1. cubic B3CsH3 in Fm-3m, Si at the B position, 1 in 24: DFT (r2SCAN) (remark: doubtful: the cell's symmetry or starting geometry may have kept it from a lower structure) energy of substitution 3.81 eV
2. orthorhombic CoSe2, Mg at the Co position, 1 in 8: DFT-PBEsol energy of substitution -0.26 eV
3. rhombohedral Bi2LaY in R-3m, Ge at the Bi position, 1 in 14: DFT (LDA) (remark: doubtful: it includes the strain energy of another functional's geometry) energy of substitution 0.72 eV
4. SiSn in P1, As substituting for Sn (next to 2 Si and 2 Sn), 1 in 16: MACE-MPA-0 (machine-learned potential) energy of substitution -0.31 eV